Within EAM (force field), NiCu4Al2 (space group R3m) is found to have a volume of 13.1 Å^3/atom. Within SevenNet-0 (machine-learned potential), La10ZnAgPb6 (space group P-31m) is found to have a volume of 32.6 Å^3/atom. Within GGA-PBEsol, Co4W2SiGe3 (space group Amm2) is found to have a volume of 12.9 Å^3/atom. Within GGA-PBEsol, BaAg2GeSe3S (space group Cm) is found to have a volume of 25.1 Å^3/atom.